Formula & Symmetry & System & Method & Remark & Result \\
\hline
α-cristobalite SiO2(101) with 4.9 single silanols per nm² & - & N atom (in C6H19AlN3; bonded to 2 C and Al) of reacted Al(NMe2)3 (turned into C6H19AlN3 (with H from the slab, on O)), coverage 0.61 per nm² & HSE06 ΔSCF on r²SCAN+rVV10 geometries & not checked against measurements; other products may be lower & N 1s XPS chemical shift from N bound to 2 C and one Al in gas-phase Al[N(CH3)2]3 -0.17 eV \\
amorphous Al2O3 on amorphous In3GaZn2O8 & - & Al atom (bonded to 4 O at 1.69 to 1.99 Å; 3.2 Å from the defect's centre; 1.2 Å into the amorphous Al2O3 from the interface) at an O vacancy with added 2 H (charge +4; 0.3 Å into the amorphous In3GaZn2O8 from the interface) in a stack & hybrid DFT (HSE06) & one small model of the interface; includes a wider rearrangement of the stack; the passivant doesn't stay bonded at the defect; a lower structure may be missing & q_Al (IAO, ground state) 1.35 e \\
Be-doped polar orthorhombic ZrO$_{2}$ (Pca2₁) with Be on 6.25% of cation sites and charge-compensating vacancies on 3.12% of O sites & - & stress-free, one quasi-random Zr30Be2O62 cell & hybrid DFT (HSE06) & - & average clamped static dielectric constant 22.9; ε$_{11}$^S (static, a = long axis) 20.0; constant-strain static dielectric constant, b-axis component 24.2; clamped static relative permittivity along the polar axis c 24.6 \\
gas-phase reaction Si(NMe2)2(OH)2 → Si(NMe2)(OH)2 + NMe2 & - & - & a collision-limit estimate on r²SCAN-D4//PBE0-D3(BJ) & not checked against measurements & log10 of the upper-bound first-order rate constant (s⁻¹) in the high-pressure limit at 200 °C -21.8; log10 of the upper-bound first-order rate constant (s⁻¹) in the high-pressure limit at 300 °C -14.5; log10 of the upper-bound first-order rate constant (s⁻¹) in the high-pressure limit at 400 °C -9.4 \\
cubic scandium trialuminide & Pm$\bar{3}$m & Cr incorporated on the Sc sublattice & DFT (PBEsol) & - & local magnetic moment of the Cr defect atom, positive when parallel to the cell's total moment 2.37 μ_B \\
Ir(CH$_{2}$CHCH$_{2}$)$_{2}$(CH$_{2}$CHCH)(ads) on Ir(111) & - & - & rev-vdW-DF2 & - & minimum Ir-Ir bond length between adsorbate and surface 2.58 Å; shortest C–Ir bond length between adsorbate and surface 2.07 Å; longest intra-adsorbate Ir-C bond length 2.20 Å; longest C–C bond in the adsorbed species 1.49 Å \\
amorphous InGaZnO4 of low density (5.24 g/cm³) & - & O atom (bonded to 2 Ga and 1 Zn at 1.77 to 1.94 Å), defect-free, quenched sample 1 & r²SCAN with semicore states & such values missed their lab check; a learned potential made the glass & ¹⁷O quadrupole coupling constant (C_Q) 4.82 MHz \\
Al(CH$_{3}$)$_{3}$* → Al(CH$_{3}$)$_{2}$* + CH$_{3}$* on Mo(110) with 7.1 CH$_{3}$/nm² preadsorbed & - & 1.12 nm² cell & harmonic transition-state theory on RPBE//rev-vdW-DF2 & the layer rearranges into a higher form than its reference, and a lower one may exist; getting through the layer probably has a higher barrier; may be too fast, as any rise to the separated fragments isn't counted; the reactant is unbound in this method, so this means little & log10 of the forward rate coefficient in s⁻¹ at 200 °C -10.5; log10 of the forward rate coefficient in s⁻¹ at 300 °C -6.9; log10 of the forward rate coefficient in s⁻¹ at 400 °C -4.4 \\
calcium- and silicon-codoped wurtzite Al$_{0.67}$Sc$_{0.33}$N, with 2.08% and 2.08% of cation sites occupied, respectively & - & stress-free, one quasi-random Al30Sc16SiCaN48 cell, single domain & hybrid DFT (HSE06) & not checked against measurements & piezoelectric tensor element e33 2.52 C m⁻²; piezoelectric tensor element e31 -0.68 C m⁻²; piezoelectric tensor element e15 -0.25 C m⁻²; substrate-clamped piezoelectric coefficient (e$_{31}$,f) -2.30 C m⁻² \\
amorphous In-Zn oxide (In:Zn = 2:1) & - & O atom (bonded to 3 In at 2.10 to 2.15 Å), defect-free, quenched sample 1 & HSE06 on r²SCAN geometries & such values missed their lab check; a learned potential made the glass & ¹⁷O quadrupole coupling constant (C_Q) 5.28 MHz \\
gas-phase dissociative ionization e⁻ + AsHMe → AsH⁺ + CH3 + 2 e⁻ & - & - & r²SCAN-D4//ωB97X-D3(BJ) & not checked against measurements & thermochemical threshold E$_{th}$(0 K) 12.17 eV \\
Co & P63/mmc & Ge on Co's site at the prismatic ⟨a⟩ edge dislocation, Burgers vector 1/3⟨11-20⟩, line along [0001], glide plane (1-100), one defect per 8.2 Å of line & RPBE & the same calculation in r2SCAN missed its lab check in other metals & binding energy to the dislocation (positive = attractive) 0.33 eV \\
SiGe:Ga (F-43m, N_Ga = 2.2×10²⁰ cm⁻³, 0.926% of Ge sites) & - & ordered alloy, periodic array of neutral dopants, at the undoped r2SCAN lattice, no spin-orbit coupling & DFT (r2SCAN) & the same calculation in HSE06 missed its lab check & optical effective mass of the undoped host at the same hole concentration in the rigid-band approximation 0.288 m_0; unscreened Drude plasma frequency of the pure host with equivalent rigid-band hole doping 1.02 eV \\
Pca2₁ Hf$_{0.5}$Zr$_{0.5}$O$_{2}$ with 6.25% Ti on the cation sites & - & (111) film at -2% biaxial strain, one quasi-random Hf15Zr15Ti2O64 cell & r²SCAN+rVV10 & - & volumetric mass density 8.270 g cm⁻³; effective polar phonon frequency 317 cm-1 \\
the gas-phase reaction WOF4 + H2 → W(O)HF3 + HF & - & - & r²SCAN-D4//PBE0-D3(BJ) & not checked against measurements & reaction enthalpy change, ΔH$_{rxn}$ (298 K) 137.7 kJ/mol \\
rutile titanium(IV) oxide & P4$_{2}$/mnm & Mg incorporated on the Ti sublattice, with the pure elements as reservoirs & r²SCAN with HSE06 band edges & not checked against measurements & formation energy with the Fermi level at midgap 3.28 eV; q minimizing the formation energy E$_{f}$(q) at E$_{F}$ = E$_{g}$/2 above the VBM -2 e \\
diamond cubic elemental silicon & - & Ru in an interstitial position, charge -1, spin 1/2, about D2d symmetry, nucleus: Si with 4 Si at 2.31 to 2.38 Å and 1 Ru at 2.44 Å, 2.44 Å from the atom with the most spin, mean of 4 alike & DD-PBE0 on HSE06 geometries & the isotropic part lacks core polarization & ²⁹Si Fermi contact term -6.40 MHz; ²⁹Si anisotropic hyperfine parameter b (with A∥ = a + 2b) -8.47 MHz \\
monoclinic zirconium(IV) oxide & P2$_{1}$/c & H in an interstitial position next to N incorporated on the O sublattice, charge -1, spin 1/2, on the O site with 3 Zr at a mean 2.09 Å, about C1 symmetry, nucleus: Zr with 7 O at 2.03 to 2.30 Å, 3.97 Å from the atom with the most spin & DD-PBE0 on HSE06 geometries & hardly checked against measurements for such a metal; this charge is never the stable one; the orbital term is left out, and may be large; the isotropic part lacks core polarization & axial hyperfine parameter b of ⁹¹Zr (defined by A∥ = a + 2b) 0.94 MHz \\
one Ni atom on free-standing monolayer h-BN with a divacancy & - & where it lands, in a periodic sheet of 70 atoms & r²SCAN+rVV10 & - & highest occupied eigenvalue aligned to the electrostatic vacuum potential on the atom's side -5.51 eV; E$_{LUMO}$ vs. vacuum level on the side with the atom -4.28 eV \\
an isolated pair of neutral Fe and Os atoms & - & lowest electronic state found, relative to the separate atoms & scalar-relativistic r²SCAN & not checked against measurements & E$_{int}$ at R = 0.7 Å 706.5 eV; E$_{int}$ at R = 0.8 Å 393.2 eV; E$_{int}$ at R = 0.9 Å 225.5 eV \\
Bi_3 on clean monoclinic HfO$_{2}$($\bar{1}$11) & - & lowest form found, unreacted with the surface & r²SCAN+rVV10 & this method missed its lab check & E$_{b}$ = [n E$_{adatom}$/slab − E$_{cluster}$/slab − (n − 1) E$_{slab}$]/n 1.14 eV; detachment energy of one atom to an isolated adatom 1.72 eV; binding energy per atom relative to free atoms (positive = bound) 2.10 eV \\
asymmetric 44.4° grain boundary (1 -11 5)/(-1 -1 1) (Σ21) in CsCl-type NiAl & - & - & DFT (r2SCAN) & - & maximum interstitial hole radius, hole centre to nearest atom centre 2.06 Å \\
tetragonal tungsten silicide & I4/mmm & exchange of a host Si atom with a neighboring Si vacancy, 2.58 Å jump with fractional vector 0, 0, 0.33 & PBEsol + a wind-force scattering model & the same calculation in r2SCAN missed its lab check; the scattering model may not suit this case; its sign is often wrong in transition metals & K (= Z*$_{w}$·ρ, j ∥ jump direction, negative along the electron flow) 51 μΩ·cm \\
pristine AlN (10$\bar{1}$0) facet & - & C atom (bonded to H, 2 C and Ru; one of 5 alike) of intact adsorbed RuCp2, coverage 1.08 per nm² & PBEsol ΔSCF on r²SCAN+rVV10 geometries & not checked against measurements; partly dissociated, with a bond stretched by over 18% & core-level C 1s binding-energy shift (relative to C bonded to H, 2 C and Ru in gaseous RuCp2) 0.55 eV \\